formula  case  method  remark  ¹¹⁵In NQCC (C_Q) [MHz]
melt-quenched amorphous InGaZnO4 (quench rate 3 K/ps)  In atom (bonded to 6 O; 3.90 Å from the defect) at an O vacancy holding one H (charge +1; as H on metal; the missing O was bonded to 1 In, 1 Ga and 2 Zn; nearest metals Zn at 1.7 Å, Zn at 1.8 Å, Ga at 2.1 Å, In at 3.0 Å and Zn at 3.2 Å)  HSE06 on r2SCAN geometries  such values missed their lab check, which had only other elements; a learned potential made the glass; includes a lasting rearrangement of the glass  -227